{"formula": "Bi2Sb2S3Se3", "sg": "Pmc21", "case": "sheet, 2 layers", "xc": "HSE06+D3(BJ)", "remark": "doubtful", "electron affinity [eV]": 4.3}
{"formula": "CsPb₂F₅(100)", "sg": "I4/mmm, tetragonal", "case": "slab thickness = 9.4 Å", "xc": "HSEsol", "remark": "doubtful: the cells may differ in a second way, such as a distortion that only some of them made, so their differences needn't come from the stated change", "electron affinity [eV]": 1.0}
{"formula": "BaMgGe", "sg": "P213", "case": "(110) surface, 15.3 Å film", "xc": "LDA", "electron affinity [eV]": 2.6}
{"formula": "SrAl2Te4", "case": "(100) film, about 12 Å thick (on the ordered crystal's own axes), with Se for the outermost Te", "xc": "TASK", "electron affinity [eV]": 2.4}
{"formula": "ordered Ga₀.₅Al₀.₅P(112̄0)", "sg": "R3̄m, rhombohedral", "case": "slab thickness = 7.7 Å", "xc": "LDA", "electron affinity [eV]": 4.4}
{"formula": "α-cristobalite silicon(IV) oxide(101)", "case": "slab thickness = 4.1 Å", "xc": "r2SCAN+D4", "electron affinity [eV]": 2.2, "observed": "SiO2 (amorphous): electron affinity = 0.9 eV (298 K)"}
{"formula": "HfSeTe", "sg": "Cm, monoclinic", "case": "2D sheet, 2 ML", "xc": "r2SCAN", "electron affinity [eV]": 4.8}
{"formula": "half-Heusler lithium magnesium nitride(110)", "case": "slab thickness = 7.0 Å", "xc": "PBEsol", "electron affinity [eV]": 2.8}